First-principles data

With DFT-LDA, we obtain for LiMnAs (P4/nmm) (+1% biaxial strain in the (100) plane, other dimensions held) a net spin moment of 0.0 μB per atom.

Calculations on cinnabar-type HgSe (P3221) (+2.4% [11-20]/[1-100] shear strain) with optB88-vdW yield a conduction-band effective mass of 0.60 mₑ. In the lab, unstrained HgSe (F-43m) shows an electron mass of 0.03 m_e (density-of-states).